First-principles data

In2Zn5S8 (P2) (temperature: 300) was studied in DFT-HSE06, where its c-axis lattice thermal conductivity at room temperature from the Boltzmann transport equation with HSE06 equals 10.65 W m-1 K-1.